{"formula": "In-Ga-Zn oxide (amorphous, 1:1:2 metal atomic ratio)", "case": "Zn atom (bonded to 4 O at 1.90 to 2.10 Å), sample 1, generated by quenching, no defect introduced", "xc": "HSE06 on r2SCAN geometries", "remark": "such values missed their lab check; a learned potential made the glass", "⁶⁷Zn quadrupole coupling constant (C_Q) [MHz]": 22.6}
{"formula": "amorphous phase of InGaZnO4 (3 K/ps quench)", "case": "Zn atom (bonded to 4 O; 3.86 Å from the defect) at an O vacancy holding one H (charge +1; as H on metal; the missing O was bonded to 2 Ga and 2 Zn; nearest metals Zn at 1.6 Å, Zn at 2.2 Å, Ga at 2.3 Å, Ga at 2.6 Å and Ga at 3.5 Å)", "xc": "r2SCAN", "remark": "such values missed their lab check; a learned potential made the glass", "⁶⁷Zn quadrupole coupling constant (C_Q) [MHz]": 28.4, "quadrupolar asymmetry parameter η_Q": 0.63}
{"formula": "amorphous indium-zinc oxide (1:3 In:Zn)", "case": "Zn atom (bonded to 4 O; 3.46 Å from the defect) (the higher in coupling of 2 such) at an O vacancy holding one H (charge +1; as H on metal; the missing O was bonded to 2 In and 1 Zn; nearest metals Zn at 1.8 Å, In at 2.1 Å, Zn at 2.7 Å, In at 2.7 Å and Zn at 2.9 Å)", "xc": "LAK on r2SCAN geometries", "remark": "such values missed their lab check; a learned potential made the glass; includes a lasting rearrangement of the glass", "⁶⁷Zn quadrupole coupling constant (C_Q) [MHz]": 47.8}
{"formula": "In-Ga-Zn oxide (amorphous, 2:1:1 metal atomic ratio)", "case": "Zn atom (bonded to 4 O at 1.94 to 2.05 Å), sample 6, generated by quenching, no defect introduced", "xc": "r2SCAN with semicore states", "remark": "such values missed their lab check; a learned potential made the glass; the sign means little, as η is near 1", "⁶⁷Zn quadrupole coupling constant (C_Q) [MHz]": -23.1}
{"formula": "amorphous indium-zinc oxide (1:1 In:Zn)", "case": "Zn atom (bonded to 4 O; 3.05 Å from the defect) at interstitial H (charge -1; as a hydroxyl; nearest metals Zn at 2.3 Å, In at 2.5 Å, In at 2.6 Å, In at 2.8 Å and In at 2.8 Å)", "xc": "HSE06 on r2SCAN geometries", "remark": "such values missed their lab check; a learned potential made the glass; metals trap two of the electrons, and in HSE06 such forms are almost never as stable as charge +1; includes a lasting rearrangement of the glass; the sign means little, as η is near 1", "⁶⁷Zn quadrupole coupling constant (C_Q) [MHz]": -12.8}
{"formula": "In-Ga-Zn oxide (amorphous, 10:1:1 metal atomic ratio)", "case": "Zn atom (bonded to 4 O; 1.94 Å from the defect) at an O vacancy (charge +2; the missing O was bonded to 2 In, 1 Ga and 1 Zn; nearest metals Zn at 1.9 Å, In at 2.3 Å, In at 2.5 Å, Ga at 2.5 Å and Ga at 3.6 Å)", "xc": "HSE06 on r2SCAN geometries", "remark": "such values missed their lab check; a learned potential made the glass", "⁶⁷Zn quadrupole coupling constant (C_Q) [MHz]": 26.5}
{"formula": "In-Ga-Zn oxide (amorphous, 1:1:4 metal atomic ratio)", "case": "Zn atom (bonded to 4 O; 3.62 Å from the defect) at interstitial H (charge -1; as H on metal; nearest metals Zn at 1.7 Å, In at 2.0 Å, Zn at 2.4 Å, Zn at 3.1 Å and Ga at 3.3 Å)", "xc": "LAK on r2SCAN geometries", "remark": "such values missed their lab check; a learned potential made the glass; usually not the lowest form at this charge", "⁶⁷Zn quadrupole coupling constant (C_Q) [MHz]": 28.2}
{"formula": "In-Ga-Zn oxide (amorphous, 4:1:1 metal atomic ratio)", "case": "Zn atom (with a share of the trapped electrons; neighbours O at 1.88 and 1.94 Å; nearest metal In at 2.60 Å; 4.47 Å from the defect) at interstitial H (charge -1; as a hydroxyl; nearest metals Zn at 2.5 Å, In at 2.8 Å, In at 2.8 Å, Ga at 3.0 Å and Ga at 3.1 Å)", "xc": "r2SCAN", "remark": "such values missed their lab check; a learned potential made the glass; it may ionize in a larger cell; metals trap two of the electrons, and in HSE06 such forms are almost never as stable as charge +1", "⁶⁷Zn quadrupole coupling constant (C_Q) [MHz]": 47.3, "quadrupolar asymmetry parameter η_Q": 0.38}
{"formula": "amorphous In-Ga-Zn oxide (In:Ga:Zn = 5:1:6)", "case": "Zn atom (bonded to 4 O; 3.68 Å from the defect) at an O vacancy (charge +2; the missing O was bonded to 4 In; nearest metals In at 1.8 Å, In at 2.2 Å, In at 2.2 Å, In at 2.8 Å and In at 3.6 Å)", "xc": "HSE06 on r2SCAN geometries", "remark": "such values missed their lab check; a learned potential made the glass; includes a lasting rearrangement of the glass", "⁶⁷Zn quadrupole coupling constant (C_Q) [MHz]": 22.4}
{"formula": "In-Ga-Zn oxide (amorphous, 1:2:1 metal atomic ratio)", "case": "Zn atom (bonded to 4 O at 1.93 to 2.10 Å), sample 2, generated by quenching, no defect introduced", "xc": "r2SCAN with semicore states", "remark": "such values missed their lab check; a learned potential made the glass; the sign means little, as η is near 1", "⁶⁷Zn quadrupole coupling constant (C_Q) [MHz]": 10.5}
{"formula": "amorphous gallium-zinc oxide (1:5 Ga:Zn)", "case": "Zn atom (bonded to 4 O at 1.94 to 2.03 Å), sample 1, generated by quenching, no defect introduced", "xc": "HSE06 on r2SCAN geometries", "remark": "such values missed their lab check; a learned potential made the glass", "⁶⁷Zn quadrupole coupling constant (C_Q) [MHz]": -22.2}
{"formula": "amorphous gallium-zinc oxide (1:2 Ga:Zn)", "case": "Zn atom (bonded to 4 O; 3.67 Å from the defect) at interstitial H (charge +1; as a hydroxyl; nearest metals Zn at 2.5 Å, Zn at 2.5 Å, Zn at 2.5 Å, Zn at 2.9 Å and Ga at 2.9 Å)", "xc": "r2SCAN", "remark": "such values missed their lab check; a learned potential made the glass", "⁶⁷Zn quadrupole coupling constant (C_Q) [MHz]": -23.6, "quadrupolar asymmetry parameter η_Q": 0.22}
{"formula": "In-Ga-Zn oxide (amorphous, 2:1:2 metal atomic ratio)", "case": "Zn atom (bonded to 4 O at 1.93 to 2.09 Å), sample 4, generated by quenching, no defect introduced", "xc": "r2SCAN", "remark": "such values missed their lab check; a learned potential made the glass", "⁶⁷Zn quadrupole coupling constant (C_Q) [MHz]": -27.1, "quadrupolar asymmetry parameter η_Q": 0.11}
{"formula": "In-Ga-Zn oxide (amorphous, 2:1:3 metal atomic ratio)", "case": "Zn atom (bonded to 4 O; 3.39 Å from the defect) at interstitial H (charge -1; as H on metal; nearest metals Ga at 1.6 Å, Ga at 2.0 Å, Zn at 2.6 Å, Zn at 3.1 Å and In at 3.3 Å)", "xc": "r2SCAN", "remark": "such values missed their lab check; a learned potential made the glass; usually not the lowest form at this charge", "⁶⁷Zn quadrupole coupling constant (C_Q) [MHz]": 16.0, "quadrupolar asymmetry parameter η_Q": 0.20}
{"formula": "In-Ga-Zn oxide (amorphous, 1:3:6 metal atomic ratio)", "case": "Zn atom (bonded to 3 O; to 4 O without the defect; 1.77 Å from the defect) at an O vacancy (charge 0; the missing O was bonded to 2 In, 1 Ga and 1 Zn; nearest metals Zn at 1.8 Å, In at 1.8 Å, Ga at 2.3 Å, In at 2.6 Å and Zn at 3.3 Å)", "xc": "HSE06 on r2SCAN geometries", "remark": "such values missed their lab check; a learned potential made the glass; it may ionize in a larger cell", "⁶⁷Zn quadrupole coupling constant (C_Q) [MHz]": 34.6}
{"formula": "amorphous indium-zinc oxide (2:1 In:Zn)", "case": "Zn atom (bonded to 4 O at 1.91 to 2.08 Å), sample 2, generated by quenching, no defect introduced", "xc": "r2SCAN", "remark": "such values missed their lab check; a learned potential made the glass; the sign means little, as η is near 1", "⁶⁷Zn quadrupole coupling constant (C_Q) [MHz]": 15.6, "quadrupolar asymmetry parameter η_Q": 0.99}